First-principles data

When Ca₂IrAu₃Ga₄ (P-4m2) is calculated with r²SCAN, the absorptive part of the interband relative permittivity at 3 eV is 7.4 and the absorptive part of the interband relative permittivity at 5 eV is 6.4. When Sr₃AgAl₃ (C2/m) is calculated with r²SCAN, the absorptive part of the interband relative permittivity at 3 eV is 6.8 and the absorptive part of the interband relative permittivity at 5 eV is 4.0.